Computed values

[optB88-vdW//rev-vdW-DF2] reaction SiH3CH3* → CH3* + SiH3* on Ru/Si-terminated CsCl-type RuSi(110) precovered with 13.4 O per nm², 0.97 nm² cell (remark: the same calculation in rev-vdW-DF2 missed its lab check on clean surfaces' barriers; the layer has a lower arrangement that the search missed; the surface itself rearranges; counts from the reactant's rearranged layer; the top may be too high, as its layer is in a higher form than the reactant's; may include a further rebuilding of the surface): apparent activation barrier, referenced to the gas-phase reactant = 3.50 eV
[r2SCAN+rVV10//rev-vdW-DF2] formation of HCO* and OH* from HCOOH* on molybdenum (321) precovered with CO at an areal density of 9.0 × 10¹⁴ cm⁻², 1.11 nm² cell (remark: the same calculation in rev-vdW-DF2 missed its lab check on clean surfaces' barriers; the layer has a lower arrangement that the search missed; the barrier may be too high, as the path starts above the reactants' lowest state; the layer rearranges into a higher form than its reference, and a lower one may exist; the search may have missed a lower arrangement of the layer; any barrier to entering the layer is left out): apparent activation barrier, referenced to the gas-phase reactant = -0.97 eV
[RPBE//rev-vdW-DF2] the reaction Ru(C6H6)(chd)* → Ru(chd)* + C6H6* on Ru(0001) precovered with 7.5 CO per nm², 1.59 nm² cell, chd: 1,3-cyclohexadiene (remark: the path may rise further; any barrier to entering the layer is left out; only an estimate, as no saddle converged): apparent activation barrier, referenced to the gas-phase reactant = 2.40 eV
[rev-vdW-DF2] N2H4(a) → NH2NH(a) + H(a) on the Ir(111) surface with a preadsorbed chlorine density of 7.8 atoms/nm², 1.03 nm² cell (remark: this method missed its lab check on clean surfaces' barriers; the barrier may be too high, as the path starts above the reactants' lowest state; the layer rearranges into a higher form than its reference, and a lower one may exist; the search may have missed a lower arrangement of the layer; any barrier to entering the layer is left out): apparent activation barrier, referenced to the gas-phase reactant = -0.54 eV
[optB88-vdW//rev-vdW-DF2] the reaction Rh(EtCp)(chd)* → Rh(cyclo[CH2CHCHCHCHCH])(EtCp)* + H* on Rh(111) precovered with 7.6 CO per nm², 1.57 nm² cell, chd: 1,3-cyclohexadiene (remark: the same calculation in rev-vdW-DF2 missed its lab check on clean surfaces' barriers; any barrier to entering the layer is left out): apparent activation barrier, referenced to the gas-phase reactant = -1.55 eV
[rev-vdW-DF2] reaction Ni(acac)2* → Ni(acac)* + acac* on Al/Ni-terminated NiAl(110) precovered with 21.9 Ni per nm², 1.64 nm² cell, acac: acetylacetonate (remark: this method missed its lab check on clean surfaces' barriers; only an estimate, as no saddle converged): apparent activation barrier, referenced to the gas-phase reactant = -2.24 eV
[rev-vdW-DF2] dissociation of adsorbed AlCl3 into adsorbed AlCl2 and Cl on CO-precovered Al/Co-terminated CoAl(110) (6.6 CO/nm²), 0.91 nm² cell (remark: this method missed its lab check on clean surfaces' barriers; the saddle has no imaginary mode on a rigid slab; the layer rearranges into a higher form than its reference, and a lower one may exist): apparent activation barrier, referenced to the gas-phase reactant = -0.23 eV, ΔEa,app (covered − clean), with gas-phase reference states = 1.37 eV
[RPBE//rev-vdW-DF2] reaction Si2Cl6* → 2 SiCl3* on Co/Si-terminated CoSi(100) precovered with 13.7 Si per nm², 1.17 nm² cell (remark: the barrier may be too low, as DFT didn't follow the whole path; DFT didn't follow the whole path): apparent activation barrier, referenced to the gas-phase reactant = 1.14 eV
[RPBE//rev-vdW-DF2] the reaction SiH3N(CH3)2* → N(CH3)2* + SiH3* on Si-terminated MnP-type RhSi(011) (axes b < a < c) precovered with 3.8 N(CH3)2 per nm², 1.58 nm² cell (remark: the layer rearranges into a higher form than its reference, and a lower one may exist; any barrier to entering the layer is left out; only an estimate, as no saddle converged): apparent activation barrier, referenced to the gas-phase reactant = 1.99 eV
[RPBE//rev-vdW-DF2] surface reaction SiHCl3(ad) → SiHCl2(ad) + Cl(ad) on the Si termination of C54-TiSi2(111) in the presence of 13.2 preadsorbed F atoms per nm², 1.36 nm² cell (remark: the surface itself rearranges; counts from the reactant's rearranged layer; the search may have missed a lower arrangement of the layer; may include a further rebuilding of the surface; the layer is metastable; further bonds break past the saddle): apparent activation barrier, referenced to the gas-phase reactant = 3.42 eV, ΔEa,app (covered − clean), with gas-phase reference states = 2.21 eV
[r2SCAN+rVV10//rev-vdW-DF2] SiH3Cl* → SiH2Cl* + H* on TaSi2(10-12), Si-terminated, 7.9 CH3O nm⁻² precoverage, 1.53 nm² cell (remark: the same calculation in rev-vdW-DF2 missed its lab check on clean surfaces' barriers; the layer has a lower arrangement that the search missed; the saddle has no imaginary mode on a rigid slab; the surface itself rearranges; the search may have missed a lower arrangement of the layer; may include a further rebuilding of the surface; any barrier to entering the layer is left out; the saddle is mainly another motion than the bond's breaking): apparent activation barrier, referenced to the gas-phase reactant = -0.44 eV
[RPBE//rev-vdW-DF2] decomposition of surface-bound CH4 to surface-bound CH3 and H on Al-terminated Al3Ti(110) bearing a CH3 precoverage of 8.6 per nm², 1.4 nm² cell (remark: the layer has a lower arrangement that the search missed; the surface itself rearranges; counts from the reactant's rearranged layer; the top may be too high, as its layer is in a higher form than the reactant's; the layer is metastable): apparent activation barrier, referenced to the gas-phase reactant = 3.61 eV, ΔEa,app (covered − clean), with gas-phase reference states = 1.72 eV
[rev-vdW-DF2] reaction Ni(iPr-amd)2* → Ni(iPr-amd)* + iPr-amd* on Ni/Si-terminated NiSi(111) precovered with 3.9 Cl per nm², 1.54 nm² cell, iPr-amd: N,N'-diisopropylacetamidinate (remark: this method missed its lab check on clean surfaces' barriers; the saddle has no imaginary mode on a rigid slab; the layer rearranges into a higher form than its reference, and a lower one may exist; the search may have missed a lower arrangement of the layer): apparent activation barrier, referenced to the gas-phase reactant = -1.91 eV
[rev-vdW-DF2] HI* to H* + I* step over Si-terminated NbSi2(10-12) pre-covered by F at 7.8 per nm², 1.53 nm² cell (remark: this method missed its lab check on clean surfaces' barriers; the layer has a lower arrangement that the search missed; the barrier may be too high, as the path starts above the reactants' lowest state; the surface itself rearranges; counts from the reactant's rearranged layer; the top may be too high, as its layer is in a higher form than the reactant's; any barrier to entering the layer is left out): apparent activation barrier, referenced to the gas-phase reactant = 0.23 eV
[rev-vdW-DF2] reaction ScCp2Cl* → Sc(cyclo[CCHCHCHCH])CpCl* + H* on Al/Sc-terminated Al3Sc(111) precovered with 10.3 H per nm², 2.03 nm² cell (remark: this method missed its lab check on clean surfaces' barriers; any barrier to entering the layer is left out): apparent activation barrier, referenced to the gas-phase reactant = 0.07 eV
[r2SCAN+rVV10//rev-vdW-DF2] scission of Si3H8* into SiH3SiH2* and SiH3* on Si-terminated MoSi2 (112) in its tetragonal form, precovered with 9.7 CO per nm², 1.24 nm² cell (remark: the same calculation in rev-vdW-DF2 missed its lab check on clean surfaces' barriers; the layer has a lower arrangement that the search missed; the surface itself rearranges; counts from the reactant's rearranged layer; may include a further rebuilding of the surface; only an estimate, as no saddle converged): apparent activation barrier, referenced to the gas-phase reactant = 2.40 eV
[RPBE//rev-vdW-DF2] CH3CHCH2* → CH3CHCH* + H* step on a θ-CuAl2(101) slab with mixed Al/Cu termination: apparent activation barrier, referenced to the gas-phase reactant = 1.38 eV
[optB88-vdW//rev-vdW-DF2] the reaction Al(EtCp)I2* → Al(EtCp)I* + I* on Al-terminated Ni2Al3(10-11) (remark: the same calculation in rev-vdW-DF2 missed its lab check): apparent activation barrier, referenced to the gas-phase reactant = -3.00 eV
[RPBE//rev-vdW-DF2] the reaction Ti(N(CH3)2)2Cl2* → Ti(N(CH3)2)2Cl* + Cl* on Al-terminated γ-TiAl(110) precovered with 5.8 C2H5 per nm², 1.37 nm² cell (remark: the barrier may be too high, as the path starts above the reactants' lowest state; the surface itself rearranges; may include the slab's own magnetism; the program warned about an electronic state; the layer rearranges into a higher form than its reference, and a lower one may exist; may include a further rebuilding of the surface): apparent activation barrier, referenced to the gas-phase reactant = 2.63 eV
[RPBE//rev-vdW-DF2] Rh(CH2CHCH2)(CO)2* → Rh(CO)2* + CH2CHCH2* on CH3-precovered (5.9 nm⁻²) Al/Rh-terminated RhAl(110), 1.01 nm² cell (remark: the barrier may be too high, as the path starts above the reactants' lowest state; the layer rearranges into a higher form than its reference, and a lower one may exist; the saddle is mainly another motion than the bond's breaking): apparent activation barrier, referenced to the gas-phase reactant = 2.32 eV, ΔEa,app (covered − clean), with gas-phase reference states = 3.02 eV
[rev-vdW-DF2] reaction Ru(C6H6)(chd)* → Ru(cyclo[CCHCHCHCHCH])(chd)* + H* on Al-terminated RuAl(100) precovered with 1.9 CH3CH(CH2)CH3 per nm², 1.61 nm² cell, chd: 1,3-cyclohexadiene (remark: this method missed its lab check on clean surfaces' barriers; the barrier may be too low, as DFT didn't follow the whole path; any barrier to entering the layer is left out): apparent activation barrier, referenced to the gas-phase reactant = -0.28 eV
[optB88-vdW//rev-vdW-DF2] fragmentation of surface-bound Co(CO)3(NO) into Co(CO)3 and NO adsorbates on Si-terminated CoSi2(111) after preadsorption of 8.1 × 10¹⁴ H atoms/cm², 1.12 nm² cell (remark: the same calculation in rev-vdW-DF2 missed its lab check on clean surfaces' barriers; counts from the reactant's rearranged layer; the top may be too high, as its layer is in a higher form than the reactant's; any barrier to entering the layer is left out; DFT didn't follow the whole path): apparent activation barrier, referenced to the gas-phase reactant = -0.19 eV
[rev-vdW-DF2] decomposition of surface-bound SiH2I2 to surface-bound SiHI2 and H on Si-terminated IrSi(011) (b < a < c) bearing an Ir precoverage of 19.1 per nm², 1.57 nm² cell (remark: this method missed its lab check on clean surfaces' barriers; the saddle has no imaginary mode on a rigid slab; the surface itself rearranges): apparent activation barrier, referenced to the gas-phase reactant = -1.37 eV